Calculated properties

DFT-HSE06 gives CsKO$_8$Br$_2$ (R$\bar{3}$m, No. 166) a theoretical density of 3.244 g/cc, an average nearest-neighbour interatomic distance of 1.871 Å, an a-axis length of 6.082 Å, a c of 22.05 Å and a mean Br–neighbor distance (4 nearest neighbors) of 1.616 Å. DFT-r2SCAN gives Ba$_2$Zr$_3$O$_8$ (C2/m, No. 12) a volume per atom of 16.7 Å³/atom. DFT-PBEsol predicts that a neutral O vacancy (VO) (next to 1 Al and 3 Mg) in MgLuAlO$_4$ (R3m, No. 160) (28-atom cell) has a theoretical maximum bandgap in the neighbourhood of the Fermi energy of 2.103 eV and a theoretical HOMO-LUMO gap of 2.103 eV. DFT-r2SCAN gives Y$_2$Cu$_2$Ga(100) surface (C2/c, No. 15) (9.1 Å film) an E$_{surf}$ of 1.22 J m⁻². DFT-r2SCAN gives Zn$_4$P$_2$BrCl (I$\bar{4}$, No. 82) a volume per atom of 22.6 Å³/atom. DFT-HSE06 gives layered perovskite Sr$_2$RuO$_4$(001) surface (I4/mmm, No. 139) (19.0 Å film) a theoretical band-gap energy of 0.00 eV. DFT-PBEsol predicts that Mn$_2$Sn$_3$O$_8$ (C2/m, No. 12) has a density of electronic states g(E) within roughly 0.4 eV on either side of the Fermi level of 0.077 states/eV per atom, a spin polarisation in the vicinity of the Fermi level of 87.71 %, a polycrystalline shear modulus in the Voigt-Reuss-Hill approximation of 35.93 GPa, an E$_{Hill}$ of 98.40 GPa, a highest spin magnetic moment among all atomic sites of 4.146 μB and a Hill-averaged Poisson ratio of 0.369. DFT-r2SCAN predicts that a neutral O interstitial (O$_{\mathrm{i}}$) in Pd$_5$Te (Cmmm, No. 65) (36-atom cell) has a maximum displacement of a host atom from its unrelaxed position of 0.734 Å. DFT-PBEsol gives Sr$_2$Ni$_4$SnAs$_3$ (P$\bar{4}$m2, No. 115) a density of electronic states g(E) within roughly 0.4 eV on either side of the Fermi level of 0.626 states/eV per atom. DFT (LDA) gives neutral Mg on the Au site (MgAu) in Mg$_2$AuGaSe$_4$ (I$\bar{4}$2m, No. 121) (32-atom cell, from the pure elements) (remark: doubtful: it includes the strain energy of another functional's geometry) a defect formation enthalpy ΔH$_f$ of -1.62 eV. DFT-PBEsol predicts that an In-for-Pd substitution (InPd) (site 3 of 3) in Pd$_5$Sn (C2/m, No. 12) (1 in 30) has a density of electronic states g(E) within roughly 0.4 eV on either side of the Fermi level of 0.659 states/eV per atom. DFT-r2SCAN gives a Cl-for-P substitution (ClP) in Ti$_5$SbP$_2$ (I4/mcm, No. 140) (25% Cl) an a-axis length of 6.606 Å, a c of 11.71 Å, a mean dopant-site bond length (CN = 9) of 2.635 Å and a per-atom volume change ΔV/V$_0$ of 0.861 %. DFT-r2SCAN predicts that the neutral Ba self-interstitial (Ba$_{\mathrm{i}}$) in Ba$_2$Sr$_7$ (P$\bar{3}$m1, No. 164) (36-atom cell) has a density of electronic states g(E) within roughly 0.4 eV on either side of the Fermi level of 1.379 states/eV per atom. MACE-MPA-0 (machine-learned potential) predicts that a Pb-for-Sn substitution (PbSn) in Si$_4$Ge$_3$Sn (C2, No. 5) (1 in 6) has a substitutional energy of 0.73 eV. MS-B86bl predicts that Ta$_2$Nb$_4$CN$_5$(100) surface (C2/m, No. 12) (11.3 Å film) has an electron work function of 3.40 eV. DFT-r2SCAN gives a neutral Sc vacancy in Y2Sc2In3N7 (C2/m) (42-atom cell) (remark: doubtful: the moment doesn't fit the electron count, so bands are partly filled on this k-mesh) a net spin magnetic moment per cell of 2.186 μB and a highest spin magnetic moment among all atomic sites of 0.331 μB.